Computed values

AgPbPuSe3 (P21/m); r²SCAN+rVV10; number of electrons in occupied 4d states per Ag atom 9.8; DOS-weighted average of E − E_VBM over occupied Ag 4d states -4.45 eV; number of electrons in occupied 6s states per Pb atom 1.9; DOS-weighted average of E − E_VBM over occupied Pb 6s states -8.04 eV; number of electrons in occupied 6p states per Pb atom 1.5; number of electrons in occupied 6d states per Pu atom 2.1
TaCrAlC (P63mc); DFT-r2SCAN; number of electrons in occupied 5d states per Ta atom 4.0; occupied Ta 5d band center relative to the Fermi level -3.29 eV; number of electrons in occupied 3d states per Cr atom 5.0; occupied Cr 3d band center relative to the Fermi level -2.52 eV; number of electrons in occupied 3p states per Al atom 2.2; occupied Al 3p band center relative to the Fermi level -3.34 eV